Computed values

splitting of surface-bound SiHI into surface-bound SiI and one hydrogen adatom on the nickel/silicon-terminated (010) face of NiSi (b the shortest axis, c the longest); harmonic transition-state theory on optB88-vdW//rev-vdW-DF2 (remark: the same calculation in rev-vdW-DF2 missed its lab check on barriers); log10(k$_{f}$/s⁻¹) at 200 °C 8.7; log10(k$_{f}$/s⁻¹) at 300 °C 9.5; log10(k$_{f}$/s⁻¹) at 400 °C 10.1; log10 k$_{b}$ (s⁻¹ per site, unit coverages) at 300 °C 7.4
the reaction Ta(CH3)Cl* → TaCl* + CH3* on Si-terminated TaSi2(10-12); harmonic transition-state theory on RPBE//rev-vdW-DF2; log10(k$_{f}$/s⁻¹) at 200 °C 8.6; log10(k$_{f}$/s⁻¹) at 300 °C 9.4; log10(k$_{f}$/s⁻¹) at 400 °C 10.0; log10 k$_{b}$ (s⁻¹ per site, unit coverages) at 300 °C 4.9
HCN_ad → CN_ad + H_ad on IrSi (011) (Si-terminated, axes b < a < c); harmonic transition-state theory on rev-vdW-DF2 (remark: this method missed its lab check on barriers); log10(k$_{f}$/s⁻¹) at 200 °C 3.7; log10(k$_{f}$/s⁻¹) at 300 °C 5.4; log10(k$_{f}$/s⁻¹) at 400 °C 6.6; log10 k$_{b}$ (s⁻¹ per site, unit coverages) at 300 °C 4.9; log10 of the reactive sticking probability at 300 °C -0.8
SiIN(C(CH$_{3}$)(NCH$_{3}$))(CH$_{3}$)* → Me-amd* + SiI* on Ni-terminated δ-Ni$_{2}$Si(100) (b < a < c), Me-amd: N,N'-dimethylacetamidinate; harmonic transition-state theory on rev-vdW-DF2 (remark: this method missed its lab check on barriers; an adsorbate has partly split); log10(k$_{f}$/s⁻¹) at 200 °C 4.8; log10(k$_{f}$/s⁻¹) at 300 °C 6.1; log10(k$_{f}$/s⁻¹) at 400 °C 7.0
surface reaction BN(ads) → B(ads) + N(ads) on Al/Ni-terminated NiAl(110); harmonic transition-state theory on optB88-vdW//rev-vdW-DF2 (remark: the same calculation in rev-vdW-DF2 missed its lab check on barriers); log10(k$_{f}$/s⁻¹) at 200 °C -5.5; log10(k$_{f}$/s⁻¹) at 300 °C -2.2; log10(k$_{f}$/s⁻¹) at 400 °C 0.1; log10 k$_{b}$ (s⁻¹ per site, unit coverages) at 300 °C 3.8
dissociation of adsorbed CHCHCHC into adsorbed CHCHCH and adsorbed atomic carbon on the Si-terminated (111) surface of C54 TiSi$_{2}$; harmonic transition-state theory on RPBE//rev-vdW-DF2 (remark: the surface itself rearranges; the saddle has no imaginary mode on a rigid slab; the barrier may be too low, as DFT didn't follow the whole path); log10(k$_{f}$/s⁻¹) at 200 °C -0.9; log10(k$_{f}$/s⁻¹) at 300 °C 1.6; log10(k$_{f}$/s⁻¹) at 400 °C 3.4; log10 k$_{b}$ (s⁻¹ per site, unit coverages) at 300 °C 0.4
surface step CH$_{2}$CHCH* + O* → CHCHCH* + OH* on the (110) face of molybdenum; harmonic transition-state theory on optB88-vdW//rev-vdW-DF2 (remark: the same calculation in rev-vdW-DF2 missed its lab check on barriers); log10 of the forward rate coefficient in s⁻¹ per surface site at 200 °C, for unit coverages of the reactants -0.6; log10 of the forward rate coefficient in s⁻¹ per surface site at 300 °C, for unit coverages of the reactants 1.7; log10 of the forward rate coefficient in s⁻¹ per surface site at 400 °C, for unit coverages of the reactants 3.4; log10 k$_{b}$ (s⁻¹ per site, unit coverages) at 300 °C 7.6
the reaction SiH(CH3)2* → SiHCH3* + CH3* on Ir(111); harmonic transition-state theory on r2SCAN+rVV10//rev-vdW-DF2 (remark: the same calculation in rev-vdW-DF2 missed its lab check on barriers; the path may rise further; only an estimate, as no saddle converged; a reactant or product has no intact minimum; further bonds break past the saddle); log10(k$_{f}$/s⁻¹) at 200 °C 11.0; log10(k$_{f}$/s⁻¹) at 300 °C 11.2; log10(k$_{f}$/s⁻¹) at 400 °C 11.3